Computed values

Q: What does HSE06 on r²SCAN+rVV10 geometries give for Cd-doped wurtzite ZnO with Cd on 8.33% of cation sites ((0001) film at -3% biaxial strain, one quasi-random Zn44Cd4O48 cell) (remark: this method missed its lab check)?
A: The calculated bandgap (counting any defect levels) is 2.30 eV.

Q: What does HSE06 give for the polar Pca2₁ phase of Hf0.5Zr0.5O2 with 6.25 cat.% Al and H on 3.12% of anion sites (stress-free, one quasi-random Hf15Zr15Al2O62H2 cell) (remark: not checked against measurements)?
A: The calculated bandgap (counting any defect levels) is 5.54 eV.

Q: What does r²SCAN+rVV10 give for a Janus MoSSe homobilayer with atomic sequence S-Mo-Se-Se-Mo-S and stacking sequence AbA BcB from bottom to top (at -4% biaxial strain, sites lettered from the bottom, anions in capitals) (remark: not checked against measurements)?
A: The calculated bandgap is 1.47 eV.

Task: estimate the r²SCAN result for zinc and tungsten co-doped AlN, hexagonal BN-like polymorph with planarity enforced, 12.5% and 4.17% of cation sites respectively (stress-free, one quasi-random Al40Zn6W2N48 cell) (remark: the same calculation in HSE06 missed its lab check).
Answer: calculated bandgap (counting any defect levels) 0.45 eV

Task: estimate the HSE06 on r²SCAN+rVV10 geometries result for barium and niobium co-doped o-HfO2 (Pbcn), dopant contents 3.12% Ba and 6.25% Nb of cation sites (stress-free, one quasi-random Hf29Nb2BaO64 cell) (remark: not checked against measurements).
Answer: calculated bandgap (counting any defect levels) 4.86 eV

Task: estimate the LDA result for anatase-type TiO2 with Ti-site co-doping by 2 Y and 1 Mo per 16 formula units (lowest arrangement found, stress-free, space group P1) (remark: not checked against measurements).
Answer: calculated bandgap 2.09 eV

Q: What does HSE06 on r²SCAN+rVV10 geometries give for 4L GaS (AbbA BccB CbbC AccA stacking) (sites lettered from the bottom, anions in capitals) (remark: not checked against measurements)?
A: The calculated bandgap is 2.54 eV.

Q: What does HSE06 on r²SCAN+rVV10 geometries give for tetragonal (P42/nmc) ZrO2 with La on 6.25% of the cation sites and V on 6.25% of the cation sites (stress-free, one quasi-random Zr28La2V2O64 cell) (remark: not checked against measurements)?
A: The calculated bandgap (counting any defect levels) is 3.99 eV.